Relaxed structures from a DFT study of these cases:
- Hf in place of one Mo atom in the top plane of the Mo(111) surface
- Hf in place of one Mo atom 0.7 Å below the Mo(111) surface
- Hf in place of one Mo atom 2.5 Å below the Mo(111) surface
- Hf in place of one Mo atom 5.2 Å below the Mo(111) surface

They can include metastable forms, forms that only their symmetry keeps from distorting, and reference structures, such as a clean host or a free molecule. Many lattices were held, and may come from another functional. Learned potentials proposed many of the starting structures, and made any amorphous part.

A slab (1 Hf and 35 Mo atoms), relaxed in rev-vdW-DF2 with the first 9 atoms held:
36
Lattice="7.7127 0 0 -3.8564 6.6794 0 0 0 23.5" pbc="T T F"
Mo 2.571 0 5.5
Mo -1.286 2.227 5.5
Mo 2.571 4.453 5.5
Mo 5.142 0 6.409
Mo 1.286 2.227 6.409
Mo -2.571 4.453 6.409
Mo 0 0 7.318
Mo 3.856 2.227 7.318
Mo 0 4.453 7.318
Mo 2.573 0.003 8.082
Mo 6.423 2.226 8.082
Mo 2.573 4.45 8.082
Mo 5.139 0.005 9.05
Mo 1.291 2.227 9.05
Mo 5.139 4.448 9.05
Mo 0 0 9.962
Mo 3.856 2.226 9.984
Mo 0 4.453 9.962
Mo -1.275 2.227 10.883
Mo 2.566 4.462 10.883
Mo -1.291 6.671 10.883
Mo 1.283 2.226 11.8
Mo -2.57 4.455 11.8
Mo 1.287 6.678 11.8
Mo 0 0 12.701
Mo 3.856 2.227 12.695
Mo 0 4.453 12.701
Mo 2.584 0.023 13.674
Mo 6.401 2.226 13.674
Mo 2.584 4.43 13.674
Mo 1.236 2.226 14.414
Mo -2.546 4.496 14.414
Mo 1.31 6.636 14.414
Mo 0 0 15.168
Mo 0 4.453 15.168
Hf 3.856 2.227 15.423

A slab (1 Hf and 35 Mo atoms), relaxed in rev-vdW-DF2 with the first 9 atoms held:
36
Lattice="7.7127 0 0 -3.8564 6.6794 0 0 0 23.5" pbc="T T F"
Mo 2.571 0 5.5
Mo -1.286 2.227 5.5
Mo 2.571 4.453 5.5
Mo 5.142 0 6.409
Mo 1.286 2.227 6.409
Mo -2.571 4.453 6.409
Mo 0 0 7.318
Mo 3.856 2.227 7.318
Mo 0 4.453 7.318
Mo 2.572 0 8.076
Mo 6.427 2.225 8.076
Mo 2.57 4.454 8.076
Mo 1.285 2.227 9.049
Mo -2.571 4.453 9.049
Mo 5.142 0 9.063
Mo 0.002 0 9.962
Mo 3.855 2.228 9.962
Mo -0.001 4.451 9.962
Mo 2.576 0 10.885
Mo 6.425 2.222 10.885
Mo 2.568 4.457 10.884
Mo 5.141 0 11.792
Mo 1.285 2.226 11.78
Mo -2.571 4.453 11.78
Mo 7.708 0 12.735
Mo 3.858 2.223 12.735
Mo 0.002 4.457 12.735
Mo 2.579 0 13.63
Mo 6.423 2.219 13.63
Mo 2.566 4.46 13.629
Mo 1.285 2.227 14.412
Mo 5.141 4.453 14.412
Hf 5.141 0 14.629
Mo 0.196 0.001 15.207
Mo 3.757 2.397 15.207
Mo -0.099 4.282 15.207

A slab (1 Hf and 35 Mo atoms), relaxed in rev-vdW-DF2 with the first 9 atoms held:
36
Lattice="7.7127 0 0 -3.8564 6.6794 0 0 0 23.5" pbc="T T F"
Mo 2.571 0 5.5
Mo -1.286 2.227 5.5
Mo 2.571 4.453 5.5
Mo 5.142 0 6.409
Mo 1.286 2.227 6.409
Mo -2.571 4.453 6.409
Mo 0 0 7.318
Mo 3.856 2.227 7.318
Mo 0 4.453 7.318
Mo 2.569 0.003 8.076
Mo 6.425 2.223 8.076
Mo 2.575 4.453 8.076
Mo 1.284 2.229 9.053
Mo -2.568 4.453 9.053
Mo 1.284 6.677 9.053
Mo 0 4.453 9.939
Mo 0 0 9.958
Mo 3.856 2.227 9.958
Mo 2.56 0.019 10.894
Mo 6.416 2.207 10.894
Mo 2.593 4.453 10.894
Mo 5.164 0.039 11.805
Mo 1.308 2.188 11.805
Mo 5.097 4.453 11.805
Mo 0 0 12.741
Mo 3.856 2.227 12.741
Hf 0 4.453 12.686
Mo 2.559 0.02 13.745
Mo 6.416 2.207 13.746
Mo 2.594 4.453 13.746
Mo 1.279 2.237 14.472
Mo -2.559 4.453 14.472
Mo 1.279 6.669 14.472
Mo 0 0 15.197
Mo 3.856 2.226 15.197
Mo 0 4.453 15.297

A slab (1 Hf and 35 Mo atoms), relaxed in rev-vdW-DF2 with the first 9 atoms held:
36
Lattice="7.7127 0 0 -3.8564 6.6794 0 0 0 23.5" pbc="T T F"
Mo 2.571 0 5.5
Mo -1.286 2.227 5.5
Mo 2.571 4.453 5.5
Mo 5.142 0 6.409
Mo 1.286 2.227 6.409
Mo -2.571 4.453 6.409
Mo 0 0 7.318
Mo 3.856 2.227 7.318
Mo 0 4.453 7.318
Mo -1.28 2.226 8.089
Mo 2.568 4.457 8.089
Mo -1.288 6.675 8.089
Mo 1.25 2.226 9.054
Mo -2.553 4.483 9.054
Mo 1.303 6.649 9.054
Mo 0 0 9.999
Hf 3.856 2.226 10.017
Mo 0 4.453 9.999
Mo -1.24 2.226 10.942
Mo 2.548 4.493 10.942
Mo -1.308 6.64 10.942
Mo 1.271 2.227 11.864
Mo -2.564 4.465 11.864
Mo 1.292 6.667 11.864
Mo 0 0 12.772
Mo 3.856 2.226 12.786
Mo 0 4.453 12.772
Mo 2.574 0.006 13.76
Mo 6.42 2.226 13.76
Mo 2.575 4.447 13.76
Mo 1.282 2.226 14.494
Mo -2.569 4.456 14.494
Mo 1.287 6.677 14.495
Mo 0 0 15.226
Mo 3.856 2.227 15.233
Mo 0 4.453 15.226
